- substrate-free ZrO₂ film 4 cation layers thick, cut parallel to the (111) plane of the cubic Fm-3m crystal, pristine surface, fixed symmetry: r2SCAN+rVV10 (remark: not checked against measurements; keeps its phase only while its symmetry is held) mean interplanar spacing of cation planes 1 and 2 over both film surfaces, indexed from each surface inwards 2.886 Å, mean interplanar spacing of cation planes 2 and 3 over both film surfaces, indexed from each surface inwards 2.953 Å
- M-phase (P21/c) Hf₀.₅Zr₀.₅O₂ (1̄01) film with 8 layers of metal ions and vacuum on both sides, layered Hf/Zr ordering, 3 adsorbed H₂O per face, 35 Å² surface cell: r2SCAN+rVV10 (remark: not checked against measurements) mean interplanar spacing of cation planes 1 and 2 over both film surfaces, indexed from each surface inwards 2.046 Å, mean interplanar spacing of cation planes 2 and 3 over both film surfaces, indexed from each surface inwards 1.990 Å, mean interplanar spacing of cation planes 3 and 4 over both film surfaces, indexed from each surface inwards 1.982 Å, mean interplanar spacing of cation planes 4 and 5 over both film surfaces, indexed from each surface inwards 1.987 Å
- M-phase (P21/c) HfO₂ (111) film with 4 layers of metal ions and vacuum on both sides, adsorbate-free: r2SCAN+rVV10 (remark: not checked against measurements) mean interplanar spacing of cation planes 1 and 2 over both film surfaces, indexed from each surface inwards 2.804 Å, mean interplanar spacing of cation planes 2 and 3 over both film surfaces, indexed from each surface inwards 2.819 Å